{"formula": "ordered FrNa₀.₅Li₀.₅Te", "sg": "P4̄m2", "xc": "PBEsol", "bulk modulus [GPa]": 17}
{"formula": "In₅GaAs₃Sb₃", "sg": "Pmm2", "case": "-0.75% biaxial strain in the (100) plane", "xc": "PET-OMat-S (machine-learned potential)", "energy relative to the unstrained cell [meV/atom]": 0.935, "mean in-plane stress, positive in tension [GPa]": -0.630}